crystal & system & method & remark & ΔE for filling V_O with ½N$_{2}$ (q = 0 → -1, E$_{F}$ = E$_{CBM}$, negative if favorable) [eV] & ΔE for filling V_O with ½N$_{2}$ (q = +2 → -1, E$_{F}$ = E$_{CBM}$, negative if favorable) [eV] \\
\hline
nitrogen substituting for oxygen in amorphous indium gallium oxide with In:Ga = 3:1 & site: O, original coordination: 4 In (2.13, 2.21, 2.31, 2.64 Å) & HSE06 (relaxed in HSE06) & a learned potential made the glass; not checked against measurements, and a related check on crystals missed; one site in one model & 0.92 & 2.06 \\